DFT results

Calculations on thortveitite-type In₂Si₂O₇ (-2% axial strain in the [001] direction) with SOGGA yield a frequency of the lowest Γ-point optical mode (negative values denote imaginary frequencies) of 105.8 cm⁻¹.